First-principles data

Zr₂Pt₂GaBi (I4̄2d), biaxially strained by -1% in the (110) plane
functional: GGA-PBEsol
CBM effective mass: 0.82 m_0

C₃H₅NTe₂ (P1̄)
functional: r²SCAN+D3(BJ)
V/N: 15.1 Å3/atom